With DFT-r2SCAN, we obtain for lithium zirconate (Li2ZrO3) in Cmmm a shear modulus of 47 GPa and an elastic modulus of 127 GPa.
Calculations on Sc2Zr7N10 in Cmcm with DFT-r2SCAN yield a bulk modulus K of 240 GPa.
With r²SCAN+rVV10, we obtain for Ta13W6Tl in P4/nmm a volume per atom of 17.6 Å3/atom.
With r²SCAN+U, we obtain for PbZn2O4 in P4122 a heat of formation of -1.42 eV/atom.
Calculations on NaMnW2O8 in P-1 with DFT-HSE06 yield a calculated band gap of 3.28 eV.
With DFT-r2SCAN, we obtain for the (110) surface of Li3In17N18 in Pm a surface energy γ of 1.46 J/m2.
Calculations on IrIn2 in Fddd with DFT-r2SCAN yield a bulk modulus K of 123 GPa.
Calculations on Ba3AgTeO6Cl in P21/m with DFT-r2SCAN yield a heat of formation of -2.19 eV/atom.
With DFT-r2SCAN, we obtain for the (10-14) surface of MgZrS2 in P63/mmc a surface energy γ of 1.18 J/m2.
Calculations on pyrochlore silver antimonate (element: Ag, temperature: 600, vacancies: 4) with PET-MAD corrected by r²SCAN, by classical dynamics (remark: an upper limit) yield a log10 of the Ag tracer diffusion coefficient (or its upper bound) at 600 K with 4% Ag vacancies, from MD with a DFT-corrected potential of -7.75 cm²/s and a base-10 logarithm of the silver ion conductivity (or its upper limit) at 600 K with 4% vacancies on the silver sublattice from molecular dynamics using a DFT-corrected interatomic potential of -3.11 S/cm.
Calculations on LaBi2CuO4Br2 in Cccm with DFT-HSE06 yield a magnetic moment per atom of 0.00 μ_B/atom.
With rev-vdW-DF2, we obtain for Tl2SrO2 in R-3m a heat of formation of -1.60 eV/atom.